Computed values

Compound & System & Functional & Remark & Adsorption energy before reaction (negative if bound) [eV] \\
\hline
OH- and H-passivated Si(100)-2×1 with one of each per dimer, lined up on opposite sides of the dimer row & reaction O-H* + MgCp2 → O-Mg(C5H5)* + CpH (first ligand exchange), A_cell = 1.18 nm² & HSE06-D3(BJ)//r²SCAN+rVV10 & not checked against measurements; a ligand has slipped in that state & -0.82 \\